## Hf2IrPtSi2 [Pmc21]
LDA results
density of states within about 0.4 eV of the Fermi level: 0.473 states/eV per atom

## Au2Ga2In [P6_3/mmc, no. 194], neutral gold vacancy, 30-atom cell
r2SCAN results
density of states within about 0.4 eV of the Fermi level: 0.351 states/eV per atom

## O6RuSnSr2 [I4/m, no. 87]
TPSS results
remark: not the ground state
density of states within about 0.4 eV of the Fermi level: 0.299 states/eV per atom
spin polarisation near the Fermi level: -89.88 %
largest spin moment on one atom: 1.431 μB

## AlCuNi [P3m1, no. 156]
r2SCAN results
density of states within about 0.4 eV of the Fermi level: 0.566 states/eV per atom

## In4Li5 [P-3m1, no. 164], substitutional lead on the indium site (next to 3 In and 11 Li), 1 in 16
r²SCAN+rVV10 results
density of states within about 0.4 eV of the Fermi level: 0.151 states/eV per atom

## CHfTi [R3m, no. 160], substitutional phosphorus on the carbon site, under +0.5% of biaxial strain in the (0001) plane, 25% P
PBEsol results
density of states within about 0.4 eV of the Fermi level: 0.661 states/eV per atom

## MoSi4W [P2_1/m, no. 11], neutral silicon vacancy (next to 3 Mo, 5 Si and 2 W), 24-atom cell
rSCAN results
density of states within about 0.4 eV of the Fermi level: 0.368 states/eV per atom

## body-centered cubic molybdenum, neutral oxygen interstitial, 54-atom cell
r2SCAN results
density of states within about 0.4 eV of the Fermi level: 0.596 states/eV per atom

## CuAl2-type CrSb2 [I4/mcm], Sn substituting for Sb, 1 in 16
PBE results
density of states within about 0.4 eV of the Fermi level: 0.694 states/eV per atom
spin polarisation near the Fermi level: 21.33 %
net spin moment of the cell: 15.93 μB
largest spin moment on one atom: 2.218 μB

## Ag3Li [I4/mmm, no. 139], substitutional nickel on the silver site (site 1 of 2), 16.7% Ni
PBEsol+SOC results
density of states within about 0.4 eV of the Fermi level: 0.374 states/eV per atom

## Hf5N6Zr [P2/m, no. 10], substitutional oxygen on the nitrogen site (site 2 of 4), 1 in 12
RPBE results
density of states within about 0.4 eV of the Fermi level: 0.295 states/eV per atom

## HfN4Ti2Zr3 [Cm, no. 8]
LAK results
density of states within about 0.4 eV of the Fermi level: 0.484 states/eV per atom

## S2SbSe2Ta [P-6m2, no. 187], neutral antimony on the selenium site, 24-atom cell
PBE+D3(BJ) results
density of states within about 0.4 eV of the Fermi level: 0.316 states/eV per atom

## N2TaV [P3, no. 143]
TPSS results
density of states within about 0.4 eV of the Fermi level: 0.306 states/eV per atom

## AgAlCu [Imm2, no. 44], substitutional cadmium on the aluminum site, 20% Cd
LDA results
density of states within about 0.4 eV of the Fermi level: 0.226 states/eV per atom

## 4Hc-tantalum diselenide [P6_3mc, no. 186]
r2SCAN results
remark: doubtful
density of states within about 0.4 eV of the Fermi level: 0.613 states/eV per atom

## N5Ti3Zr2 [C2/m, no. 12], neutral zirconium vacancy, 30-atom cell
PBE results
density of states within about 0.4 eV of the Fermi level: 0.323 states/eV per atom

## zirconium monocarbide [I4/mmm, no. 139]
r2SCAN results
density of states within about 0.4 eV of the Fermi level: 0.140 states/eV per atom

## C4Nb3Ta2Ti3 [P3m1, no. 156], substitutional chlorine on the carbon site (site 1 of 4), 25% Cl
LDA+SOC results
remark: doubtful: the average over energy may be far from the value at the Fermi level itself, and can even change the other way
density of states within about 0.4 eV of the Fermi level: 0.769 states/eV per atom

## face-centered cubic actinium, substitutional cesium dopant, 12.5% Cs
LDA (VWN) results
density of states within about 0.4 eV of the Fermi level: 1.649 states/eV per atom

## CGa4 [R-3m, no. 166]
PBEsol results
density of states within about 0.4 eV of the Fermi level: 0.302 states/eV per atom

## CN2Ti3 [P-3m1, no. 164], neutral nitrogen vacancy, 24-atom cell
LDA results
density of states within about 0.4 eV of the Fermi level: 0.368 states/eV per atom

## GST124 [R-3m, no. 166], substitutional bismuth on the germanium site, 1 in 4
PBE results
density of states within about 0.4 eV of the Fermi level: 0.462 states/eV per atom

## Ge2NiPd2Ru [P-4m2, no. 115], substitutional cadmium on the palladium site, 1 in 8
PBE results
density of states within about 0.4 eV of the Fermi level: 0.601 states/eV per atom

## Hf3NbN4 [Pm-3m], Zr substituting for Hf, 16.7% Zr
LDA results
density of states within about 0.4 eV of the Fermi level: 0.384 states/eV per atom

## CNNb2 [Pmm2, no. 25], neutral niobium vacancy (next to 4 C and 2 N), 32-atom cell
r2SCAN results
density of states within about 0.4 eV of the Fermi level: 0.435 states/eV per atom

## hexagonal hafnium diboride, substitutional oxygen on the boron site, 1 in 16
r2SCAN results
density of states within about 0.4 eV of the Fermi level: 0.158 states/eV per atom

## Al5Rh2 [P6_3/mmc, no. 194], neutral aluminum vacancy (next to 4 Al and 3 Rh), 28-atom cell
PBEsol results
density of states within about 0.4 eV of the Fermi level: 0.320 states/eV per atom

## bcc tungsten
LAK results
density of states within about 0.4 eV of the Fermi level: 0.395 states/eV per atom
shear modulus (Hill average): 151.7 GPa
Young's modulus (Hill average): 390.8 GPa
elastic constant C11: 538.0 GPa
elastic constant C12: 192.0 GPa
elastic constant C44: 138.9 GPa
measured: shear modulus = 152 GPa (single crystal, same in all crystal directions), Young's modulus = 411 GPa (bcc), C11 = 515 GPa (single crystal), C12 = 205 GPa (cubic, single crystal, 298 K, adiabatic), C44 = 151.4 GPa (cubic, single crystal, 293 K)

## CGe2Si8Sn [Cm, no. 8]
LDA results
density of states within about 0.4 eV of the Fermi level: 0.106 states/eV per atom

## BCoNi [Ima2, no. 46], substitutional manganese on the cobalt site, 25% Mn
TPSS results
density of states within about 0.4 eV of the Fermi level: 0.815 states/eV per atom
spin polarisation near the Fermi level: -27.17 %
net spin moment of the cell: 5.776 μB
largest spin moment on one atom: 2.857 μB

## Cu15Al4 [P4/mmm], Li substituting for Cu (site 5 of 6), 6.67% Li
r2SCAN results
density of states within about 0.4 eV of the Fermi level: 0.293 states/eV per atom